Computed values

MoV3O6 (No. 148) by r2SCAN+U → mean atomic volume 10.6 Å3/atom
AlZnCu4 (No. 156) by r2SCAN meta-GGA → mean atomic volume 12.2 Å3/atom